Simulation summary

| formula | symmetry | functional | result |
|---|---|---|---|
| Pt2AgSi4 | R-3m | r2SCAN | field gradient Vzz (Pt) 14.1 ×10²¹ V/m²; field gradient's asymmetry (Pt) 0.00 |
| Mo1 Ni4 Pt3 | Immm, no. 71 | r2SCAN + SOC | orbital moments (spins along a, Mo) 0.018 μB; orbital moments (spins along b, Mo) 0.041 μB |